Calculated properties

Crystal	Symmetry	Theory	Heat of formation [eV atom⁻¹]
K2Na2ZnSb2	R-3m	r2SCAN+rVV10	-0.5